Calculated properties

compound & system & theory & remark & O 1s XPS binding energy shift (initial-state approximation) referenced to the mean of all O sites in the defect-free film [eV] & O 1s binding energy shift in the initial-state approximation, relative to the same atom without the defect [eV] \\
\hline
amorphous InGaZnO4 of low density (5.53 g/cm³) & O atom (bonded to 1 In, 1 Ga and 1 Zn; 2.64 Å from the defect) at an O vacancy (charge +2; the missing O was bonded to 2 In, 1 Ga and 1 Zn; nearest metals Ga at 2.0 Å, Zn at 2.0 Å, In at 2.2 Å, In at 2.7 Å and In at 2.8 Å) & r2SCAN & not checked against measurements; a learned potential made the glass; without the cell's charged background, about 0.2 eV higher per unit of positive charge; with the core hole its sign may differ & 0.46 & 0.15 \\